Simulation summary

Crystal	Case	Theory	Remark	O 1s XPS peak position on a binding-energy scale zeroed at the adsorbate-free surface's vacuum level and calibrated with one measured line [eV]	O 1s CLS relative to the substrate component [eV]
amorphous SiO₂ with 4.1 OH groups/nm²	O atom (in a molecule with no bond to the surface; bonded to H and C; donating an H bond to O) of intact adsorbed CF3COOH, areal coverage of 0.69 per square nanometer	HSE06 ΔSCF on r2SCAN+rVV10 geometries	its lab check passed, but had no case like this; one small patch, and a learned potential made the glass; the surface is metastable, as it has a lower form	540.13	1.96